DFT results

* AlF + H → Al + HF (all species adsorbed on Rh(100)): harmonic transition-state theory on r2SCAN+rVV10//rev-vdW-DF2 (remark: the same calculation in rev-vdW-DF2 missed its lab check on barriers; no saddle was found on the path) log10 k_fwd (s⁻¹ per site, unit coverages) at 200 °C -10.5, log10 k_fwd (s⁻¹ per site, unit coverages) at 300 °C -6.0, log10 k_fwd (s⁻¹ per site, unit coverages) at 400 °C -2.9
* amorphous InGaZnO4 of low density (4.75 g/cm³), In atom (bonded to 6 O; 3.64 Å from the defect) at interstitial H (charge +1; as a hydroxyl; nearest metals Ga at 2.4 Å, Zn at 2.6 Å, In at 2.7 Å, Ga at 3.2 Å and Zn at 3.3 Å): DFT (r2SCAN) (remark: such values missed their lab check, which had only other elements; a learned potential made the glass; includes a lasting rearrangement of the glass) QCC C_Q for In-115 -192 MHz, asymmetry parameter of the nuclear quadrupole interaction 0.43
* w-Al0.67Sc0.33N(0001) capacitor (Pt(111) electrodes, shorted, V = 0), 8 cation planes thick, ordered alloy with zigzag chains of the rarer cation, fcc Pt strained to fit the film, single domain, with 1/3 F added for each outermost cation at its top interface, at the bottom electrode: RPBE on r2SCAN+rVV10 geometries (remark: the same calculation in r2SCAN+rVV10 missed its lab check; an interface reacted; includes any change in the interface's bonding) electron barrier change ΔΦn upon polarization switching (away from the electrode minus toward it) -0.43 eV
* wurtzite AlN (space group P63mc), Sc on Al's site next to interstitial H, in its lowest form at each charge: hybrid DFT (HSE06) (remark: not checked against measurements) defect relaxation volume in charge state -1 at EF = E_VBM 10.7 Å^3, ΔV_rel (q = -1, EF = EC) 3.7 Å^3, dE_f/dε_∥ ((001) biaxial strain, tension positive, charge state -1, EF = E_VBM) -306 meV/%, rate of change of the formation energy with uniaxial-stress tensile strain along [100], q = -1, Fermi energy at the valence band edge, lowest value over orientations -117 meV/%, maximum strain derivative of the defect formation energy over orientations, uniaxial tension along [100], charge state -1, Fermi level at the VBM -91 meV/%